First-principles data

Within transition-state theory on ωB97M-V//r2SCAN+rVV10, the reaction [C11H19O2]* + Hf(NMe2)4 → NMe2* + [C11H19O2]Hf(NMe2)3 (Hf(NMe2)4 = tetrakis(dimethylamido)hafnium) at a full inhibitor layer of 2,2,6,6-tetramethyl-3,5-heptanedione (enol) (bound by Hthd + OH* → C11H19O2* + H2O; 1.4 per nm²) on amorphous SiO<sub>2</sub> with 4.1 OH/nm² (surface cell area 1.45 nm², p = 10 Pa) (remark: not checked against measurements; a higher saddle may lie on the way; one patch of a glass that a learned potential made; the reference layer relaxed to a lower form; the slab has a lower form; with estimated vibrations) is found to have a log k (base 10, k in s⁻¹) for the surface reaction from the adsorbed state at 250 °C of -20.7.